Simulation summary

## BaSr2PbO5 in P-42m
r2SCAN meta-GGA results
remark: doubtful: the cell and its end members may not have kept one structure
energy of mixing from Ba3PbO5 and Sr3PbO5 in the P-43m structure: 4.540 meV/atom

## ZrTi4NbN6 in P3m1, neutral Ti vacancy (V_Ti) (site 3 of 4), 48-atom cell
r2SCAN+SOC results
remark: doubtful: the cells may differ in a second way, such as a distortion that only some of them made, so their differences needn't come from the stated change
density of states within about 0.4 eV of the Fermi level: 0.369 states/eV per atom

## In4AsSb3 in P3m1, neutral Sb vacancy (V_Sb) (site 1 of 3), 32-atom cell
r2SCAN meta-GGA results
density of states within about 0.4 eV of the Fermi level: 0.116 states/eV per atom

## Au2AgIn2Sn in P-4m2
HSEsol results
density of states within about 0.4 eV of the Fermi level: 0.310 states/eV per atom

## La2WN4 in Fddd, (0 1 0) facet, 5.3 Å film
DFT (PBEsol) results
ionization potential: 4.7 eV

## VMoPt14 in P4/mmm
r2SCAN meta-GGA results
lattice constant a: 5.523 Å
lattice constant c: 7.941 Å

## CaLa3Pt2 in Pmc21
HSE06 hybrid DFT results
remark: doubtful: it includes the strain energy of another functional's geometry
formation energy: -0.9 eV/atom

## BeTl2SiTe4, (100)-oriented film, about 8 Å thick (on the ordered crystal's own axes)
BEEF-vdW results
electron affinity: 4.9 eV

## SrCaCoMoO6 in I-4
r2SCAN+rVV10 results
magnetic moment: 0.3 μB/atom

## ZrCoZnIn in F-43m, neutral In-on-Zn antisite (In_Zn), 32-atom cell
r2SCAN meta-GGA results
mean outward shift of the defect site's first shell of neighbours: 0.081 Å
largest shift of a host atom: 0.083 Å

## ZrPdSn in P63/mmc, (10-10) surface, 12.1 Å film
DFT (PBEsol) results
density of states within about 0.2 eV of the Fermi level: 0.737 states/eV per atom

## Ruddlesden–Popper Sr3Ti2O7 in I4/mmm, Au substituting for Ti, 1 in 8
r2SCAN meta-GGA results
lattice constant a: 3.928 Å
lattice constant c: 20.32 Å
mean distance from the doped site to its 6 nearest neighbours: 2.036 Å
change in volume per atom: 1.248 %

## Sc2Cu2In in P4/mbm, Pt substituting for Cu, 1 in 12
r2SCAN+SOC results
density of states within about 0.4 eV of the Fermi level: 0.617 states/eV per atom

## VRuGa in I4mm
DFT-LDA results
density of states within about 0.2 eV of the Fermi level: 0.517 states/eV per atom
mean Fermi velocity: 3.238 10⁵ m/s

## Mg2VI6 in P-1, Br substitutional on I (Br_I) (next to 3 Mg), 1 in 24
r2SCAN+D3(BJ) results
substitution energy: -0.6 eV

## MgPd3P in P21/m, (010) surface, 3.9 Å film
r2SCAN+rVV10 results
work function: 4.5 eV

## K2TlGaF6 in R-3
SG4 results
calculated widest gap near the Fermi level: 4.830 eV
calculated gap between filled and empty levels: 4.830 eV

## Sr2InSn in Fm-3m, (1 1 0) facet, 8.5 Å film
mBEEF results
density of states within about 0.2 eV of the Fermi level: 0.619 states/eV per atom

## Nb2VAu2 in I4/mmm
r2SCAN+SOC results
formation energy: -0.2 eV/atom

## TaMo3 in P4/nmm, W substitutional on Ta (W_Ta), 1 in 8
PET-OMat-S (machine-learned potential) results
substitution energy: 0.4 eV

## Sr4HfCoO8 in Cmmm, neutral Sr vacancy (V_Sr) (site 1 of 2), 28-atom cell
DFT (PBEsol) results
density of states within about 0.4 eV of the Fermi level: 0.395 states/eV per atom
spin polarisation near the Fermi level: -75.22 %
net spin moment of the cell: 4 μB
largest spin moment on one atom: 1.209 μB

## Pd2SeS3 in P21, (1 0 0) facet, 11.5 Å film
HSE06 hybrid DFT results
ionization potential: 5.7 eV

## CaRh3Ga2 in P6/mmm, neutral Rh vacancy (V_Rh), 36-atom cell
r2SCAN+D3(BJ)-ATM results
density of states within about 0.4 eV of the Fermi level: 0.516 states/eV per atom

## CaAuCuGe2 in I-4m2, (1 0 0) facet, 8.5 Å film
HSE06 hybrid DFT results
work function: 4.2 eV

## Rb2ZnGeSe4 in I-42m, S substitutional on Se (S_Se), 1 in 16
DFT-LDA results
calculated widest gap near the Fermi level: 1.819 eV
calculated gap between filled and empty levels: 1.819 eV

## GaAlNSb in Cc, C substituting for N, 1 in 8
r2SCAN+D4 results
remark: doubtful: it includes the strain energy of another functional's geometry
substitution energy: 2.3 eV

## PuCoC2 in Amm2, (0 1 0) facet, 6.7 Å film
rVV10 results
remark: doubtful
work function: 4.1 eV

## La3AgAl3Ge2 in P31m, neutral Ag-on-Al antisite, 27-atom cell
HSE03 results
density of states within about 0.4 eV of the Fermi level: 0.397 states/eV per atom

## Rh6Zn5B in Immm, (001) surface, 18.4 Å film
DFT (PBEsol) results
calculated band gap: 0.0 eV

## Mg4HfAg5 in P4/mmm, (1 0 1) facet, 6.3 Å film
WC results
remark: doubtful: it includes the strain energy of another functional's geometry
surface energy: 1.4 J/m2

## Co2ZnAl3 in P4/mmm, (110) surface, 6.1 Å film
HSE06 hybrid DFT results
work function: 4.6 eV

## Pt2Si3 in P63/mmc
rMS-RPBEl results
density of states within about 0.4 eV of the Fermi level: 0.267 states/eV per atom